| Compound | Symmetry | lab value | Method | Result |
|---|---|---|---|---|
| tetragonal KTlInAlTe4 | P4/nbm, No. 125 | - | r²SCAN+rVV10 | theoretical density 5.74 g/cm^3; energy relative to competing phases 1 meV atom⁻¹; cohesive energy 3.17 eV per atom |
| rhombohedral sodium titanium boride (Na3Ti8B18) | R-3m, No. 166 | - | r²SCAN+rVV10 | theoretical density 3.70 g/cm^3; energy relative to competing phases 46 meV atom⁻¹; cohesive energy 6.29 eV per atom; electronic DOS g(E_F) 0.15 per eV per atom |
| Hf2SiC | P63/mmc | - | r2SCAN | theoretical density 10.67 g/cm^3; energy relative to competing phases 126 meV atom⁻¹; cohesive energy 7.10 eV per atom; electronic DOS g(E_F) 0.34 per eV per atom |
| trigonal calcium hafnium oxide (Ca2Hf7O16) | P-31m, No. 162 | Ca2Hf7O16 (R-3): density = 8.346 g/cm³ (powder) | r2SCAN | theoretical density 8.58 g/cm^3; energy relative to competing phases 69 meV atom⁻¹; cohesive energy 7.44 eV per atom |
| triclinic Pb2MgZn7Sn2O8 | P1, No. 1 | - | r²SCAN+rVV10 | theoretical density 6.85 g/cm^3; energy relative to competing phases 114 meV atom⁻¹ |
| cubic Hg7SnAs4I6 | P213, No. 198 | - | r²SCAN+rVV10 | theoretical density 7.49 g/cm^3; energy relative to competing phases -18 meV atom⁻¹; cohesive energy 1.90 eV per atom |
| Sr13Ca27Al2P28 | P3 | - | LAK | theoretical density 2.61 g/cm^3; energy relative to competing phases 59 meV atom⁻¹ |
| monoclinic SiO2 (silica) | C2, No. 5 | SiO2 (hexagonal quartz-like): density = 2.65 g/cm³; SiO2 (quartz, P3121): cohesive energy = 434 kcal/mol | r²SCAN+rVV10 | theoretical density 1.91 g/cm^3; energy relative to competing phases 34 meV atom⁻¹; cohesive energy 6.53 eV per atom |
| orthorhombic Ra2PO2N2H | P212121, No. 19 | - | r²SCAN+D4 | theoretical density 7.20 g/cm^3; energy relative to competing phases 23 meV atom⁻¹ |
| orthorhombic manganese iron nitride (Mn2FeN3) | Cmcm, No. 63 | - | r2SCAN | theoretical density 5.46 g/cm^3; cohesive energy 4.64 eV per atom; electronic DOS g(E_F) 0.225 per eV per atom |
| rhombohedral yttrium thorium uranium oxide (Y2Th2UO10) | R-3m, No. 166 | - | r2SCAN | theoretical density 8.49 g/cm^3; energy relative to competing phases 23 meV atom⁻¹; cohesive energy 7.50 eV per atom |
| Ba7Ge2S6 | Imm2 | - | r2SCAN | theoretical density 4.32 g/cm^3; energy relative to competing phases 79 meV atom⁻¹; cohesive energy 4.64 eV per atom |
| orthorhombic gallium aluminum oxide (GaAlO3) | Pna21, No. 33 | - | r2SCAN | theoretical density 5.00 g/cm^3; energy relative to competing phases 27 meV atom⁻¹; cohesive energy 5.66 eV per atom |
| PdCu3Sb2 | P4mm | - | r2SCAN | theoretical density 9.02 g/cm^3; energy relative to competing phases 86 meV atom⁻¹; cohesive energy 3.56 eV per atom; electronic DOS g(E_F) 0.32 per eV per atom |
| CdAl4B7 | P-3m1 | - | r2SCAN | theoretical density 4.12 g/cm^3; energy relative to competing phases 45 meV atom⁻¹; cohesive energy 4.91 eV per atom; electronic DOS g(E_F) 0.15 per eV per atom |
| tetragonal palladium indium antimonide (PdInSb) | P4/nmm, No. 129 | - | r2SCAN | theoretical density 8.34 g/cm^3; cohesive energy 3.37 eV per atom; electronic DOS g(E_F) 0.452 per eV per atom |